Calculated properties

Q: What does DFT-r2SCAN give for orthorhombic ordered PbSnSe0.5Te1.5 [Pmmm, orthorhombic]?
A: The unit-cell edge length a is 4.495 Å, the lattice parameter b is 6.391 Å, the lattice parameter c is 8.998 Å, the crystallographic density D_x is 7.154 g/cm^3 and the average nearest-neighbor distance ⟨d_NN⟩ is 3.150 Å.

Task: estimate the DFT (LDA) result for orthorhombic Mg2 O4 Zr1 [Imma, orthorhombic].
Answer: theoretical bandgap energy 3.9 eV

Task: estimate the DFT-PBEsol result for tetragonal Co2 Hf1 Si2 [I4/mmm, tetragonal] (uniaxial strain ε = +1.6% along [001]).
Answer: V/N 13 Å3/atom

Q: What does PET-MAD-S 1.6 (machine-learned potential) give for rhombohedral Al2 N7 Y5 [R-3m, rhombohedral] (remark: without LO-TO splitting)?
A: The highest Γ-point phonon frequency is 652 cm-1.

Q: What does PBE+D3(BJ) give for BiSbTe3 [P21/m] (-0.5% biaxial strain in the (001) plane)?
A: The longest Te bond length in the first coordination shell is 3.223 Å.

Task: estimate the DFT (LDA) result for MnMoO4 [Cmmm].
Answer: magnetic moment 0.4 Bohr magnetons per atom

Task: estimate the DFT-r2SCAN result for orthorhombic Cl3 Cs2 F3 Pt1 [Fmm2, orthorhombic].
Answer: lattice parameter b 10.36 Å, lattice parameter c 9.882 Å, crystallographic density D_x 4.392 g/cm^3 and average nearest-neighbor distance ⟨d_NN⟩ 2.399 Å

Q: What does DFT-r2SCAN give for IrAgCu2 [P2/m] (on the lattice of NiAgCu2)?
A: The density of states within about 0.2 eV of the Fermi energy is 0.614 states/eV per atom and the average v_F is 4.758 10⁵ m/s.